[r2SCAN meta-GGA] cinnabar-type CdTe (No. 154): G_VRH = 18.23 GPa, polycrystalline Young's modulus (Hill) = 48.22 GPa, elastic stiffness constant C11 = 65.46 GPa, elastic stiffness constant C12 = 29.28 GPa, elastic stiffness constant C13 = 36.35 GPa, elastic stiffness constant C33 = 74.87 GPa [measured: CdTe (F-43m): shear modulus 13.9 GPa (polycrystal), Young's modulus 38.4 GPa]
[rigid-ion Morse (force field)] Ba2SrZr3O9 (No. 65): G_VRH = 102.5 GPa, polycrystalline Young's modulus (Hill) = 258.7 GPa, Voigt-Reuss-Hill Poisson ratio ν_VRH = 0.261, aggregate compressional wave velocity VP = 7.337 km s⁻¹, S-wave velocity of the polycrystalline material = 4.170 km s⁻¹, Debye temperature from elastic constants = 564.1 K
[PET-OMat-S (machine-learned potential)] Ni3MgO4 (No. 223): G_VRH = 34.17 GPa, polycrystalline Young's modulus (Hill) = 95.61 GPa, elastic stiffness constant C11 = 332.7 GPa, elastic stiffness constant C12 = 70.22 GPa, elastic stiffness constant C44 = 7.18 GPa
[PET-MAD-S 1.6 (machine-learned potential)] MoSiC2 (No. 156): G_VRH = 84.70 GPa, polycrystalline Young's modulus (Hill) = 224.4 GPa, elastic stiffness constant C11 = 342.4 GPa, elastic stiffness constant C12 = 122.8 GPa, elastic stiffness constant C13 = 135.8 GPa, elastic stiffness constant C33 = 471.8 GPa
[SevenNet-l3i5 (machine-learned potential)] ScCu2InO4 (No. 164): G_VRH = 37.79 GPa, polycrystalline Young's modulus (Hill) = 103.1 GPa, elastic stiffness constant C11 = 162.9 GPa, elastic stiffness constant C12 = 71.81 GPa, elastic stiffness constant C13 = 99.63 GPa, elastic stiffness constant C33 = 353.6 GPa
[r2SCAN meta-GGA] KI (Fm-3m): G_VRH = 6.71 GPa, polycrystalline Young's modulus (Hill) = 17.13 GPa, elastic stiffness constant C11 = 31.48 GPa, elastic stiffness constant C12 = 3.42 GPa, elastic stiffness constant C44 = 3.89 GPa [measured: shear modulus 5.91 GPa (rock salt, single crystal, 300 K, Hill average of single-crystal constants, ultrasonic pulse), Young's modulus 14 GPa, C11 27.5 GPa (NaCl type, single crystal, 298 K), C12 4.3 GPa (adiabatic), C44 3.68 GPa (NaCl structure, single crystal, 4.2 K, adiabatic)]
[PET-MAD-S 1.6 (machine-learned potential)] CsY2CAs (P4mm): G_VRH = 16.00 GPa, polycrystalline Young's modulus (Hill) = 40.17 GPa, elastic stiffness constant C11 = 69.94 GPa, elastic stiffness constant C12 = 38.06 GPa, elastic stiffness constant C13 = 9.04 GPa, elastic stiffness constant C33 = 30.04 GPa
[DFT (PBEsol)] MgZnSe2 (R3m): G_VRH = 19.87 GPa, polycrystalline Young's modulus (Hill) = 53.19 GPa, elastic stiffness constant C11 = 87.02 GPa, elastic stiffness constant C12 = 40.34 GPa, elastic stiffness constant C13 = 35.64 GPa
[revPBE+D3(BJ)] rhombohedral Bi2Se3 (No. 166): G_VRH = 29.90 GPa, polycrystalline Young's modulus (Hill) = 74.21 GPa, elastic stiffness constant C11 = 97.73 GPa, elastic stiffness constant C12 = 24.64 GPa, elastic stiffness constant C13 = 32.30 GPa, elastic stiffness constant C33 = 62.22 GPa [measured: Bi2Se3 (rhombohedral, R-3m): Young's modulus 58.6 GPa (298 K, 360 nm polycrystalline (001)-oriented film on sapphire, nanoindentation)]
[BLYP] BaSrBiCl (No. 123) (remark: doubtful): G_VRH = 14.44 GPa, polycrystalline Young's modulus (Hill) = 35.79 GPa, elastic stiffness constant C11 = 42.36 GPa, elastic stiffness constant C12 = 16.94 GPa, elastic stiffness constant C13 = 6.21 GPa, elastic stiffness constant C33 = 63.11 GPa
[PET-OMAD-S (machine-learned potential)] SnSF2 (No. 123): G_VRH = 35.07 GPa, polycrystalline Young's modulus (Hill) = 88.39 GPa, elastic stiffness constant C11 = 182.4 GPa, elastic stiffness constant C12 = 1.91 GPa, elastic stiffness constant C13 = 0.76 GPa, elastic stiffness constant C33 = 180.9 GPa
[DFT-LDA] MgTe (No. 225), initialized in the P3221 phase: G_VRH = 36.12 GPa, polycrystalline Young's modulus (Hill) = 88.16 GPa
[GFN1-xTB (tight binding)] TiSi3Ge4 (No. 215): G_VRH = 21.17 GPa, polycrystalline Young's modulus (Hill) = 57.45 GPa, elastic stiffness constant C11 = 89.06 GPa, elastic stiffness constant C12 = 55.72 GPa, elastic stiffness constant C44 = 24.84 GPa
[DFT (PBE)] GaAl2N3 (P3m1): G_VRH = 114.2 GPa, polycrystalline Young's modulus (Hill) = 284.5 GPa, elastic stiffness constant C11 = 355.7 GPa, elastic stiffness constant C12 = 122.6 GPa, elastic stiffness constant C13 = 90.61 GPa
[DFT (PBEsol)] RbLiS (No. 194): G_VRH = 19.14 GPa, polycrystalline Young's modulus (Hill) = 46.71 GPa, elastic stiffness constant C11 = 59.34 GPa, elastic stiffness constant C12 = 16.56 GPa, elastic stiffness constant C13 = 14.33 GPa
[SevenNet-0 (machine-learned potential)] Sn2NbTiO6 (I4mm) (remark: doubtful: it relaxed to a cell whose proportions differ from the given one's by over 8%): G_VRH = 27.63 GPa, polycrystalline Young's modulus (Hill) = 69.74 GPa, elastic stiffness constant C11 = 156.6 GPa, elastic stiffness constant C12 = 43.99 GPa, elastic stiffness constant C13 = 40.59 GPa, elastic stiffness constant C33 = 32.67 GPa
[DFT (PBE)] Cu2GaAlO4 (No. 164): G_VRH = 67.82 GPa, polycrystalline Young's modulus (Hill) = 178.1 GPa, elastic stiffness constant C11 = 250.2 GPa, elastic stiffness constant C12 = 77.02 GPa, elastic stiffness constant C13 = 88.37 GPa
[MACE-MPA-0 (machine-learned potential)] Pt4FeAl3 (No. 156): G_VRH = 50.73 GPa, polycrystalline Young's modulus (Hill) = 138.2 GPa, elastic stiffness constant C11 = 209.6 GPa, elastic stiffness constant C12 = 133.0 GPa, elastic stiffness constant C13 = 130.8 GPa, elastic stiffness constant C33 = 328.8 GPa
[PET-OMAD-S (machine-learned potential)] HfW3C4 (No. 215): G_VRH = 33.70 GPa, polycrystalline Young's modulus (Hill) = 96.69 GPa, elastic stiffness constant C11 = 301.3 GPa, elastic stiffness constant C12 = 218.1 GPa, elastic stiffness constant C44 = 29.26 GPa, Voigt-Reuss-Hill Poisson ratio ν_VRH = 0.434
[PET-OMat-S (machine-learned potential)] InBSb2 (No. 160): G_VRH = 15.36 GPa, polycrystalline Young's modulus (Hill) = 41.55 GPa, elastic stiffness constant C11 = 59.53 GPa, elastic stiffness constant C12 = 26.58 GPa, elastic stiffness constant C13 = 51.48 GPa, elastic stiffness constant C33 = 95.85 GPa
[GFN1-xTB (tight binding)] Al5P3As2 (Imm2): G_VRH = 34.30 GPa, polycrystalline Young's modulus (Hill) = 88.24 GPa, Voigt-Reuss-Hill Poisson ratio ν_VRH = 0.286, empirical Vickers hardness estimate = 5.179 GPa, aggregate compressional wave velocity VP = 6.263 km s⁻¹, S-wave velocity of the polycrystalline material = 3.426 km s⁻¹
[DFT (PBE)] ZrSiN2O (No. 4): G_VRH = 39.13 GPa, polycrystalline Young's modulus (Hill) = 101.9 GPa, Voigt-Reuss-Hill Poisson ratio ν_VRH = 0.302, aggregate compressional wave velocity VP = 6.393 km s⁻¹, S-wave velocity of the polycrystalline material = 3.406 km s⁻¹
[SevenNet-l3i5 (machine-learned potential)] Ti3InN4 (No. 221), at the lattice parameters of Zr3InN4: G_VRH = 62.54 GPa, polycrystalline Young's modulus (Hill) = 157.9 GPa, elastic stiffness constant C11 = 156.5 GPa, elastic stiffness constant C12 = 87.64 GPa, elastic stiffness constant C44 = 93.21 GPa, Voigt-Reuss-Hill Poisson ratio ν_VRH = 0.262
[MACE-MPA-0 (machine-learned potential)] Ga2Al2As3Sb (Pm): G_VRH = 30.32 GPa, polycrystalline Young's modulus (Hill) = 78.54 GPa, Voigt-Reuss-Hill Poisson ratio ν_VRH = 0.295, empirical Vickers hardness estimate = 4.578 GPa, aggregate compressional wave velocity VP = 4.811 km s⁻¹, S-wave velocity of the polycrystalline material = 2.593 km s⁻¹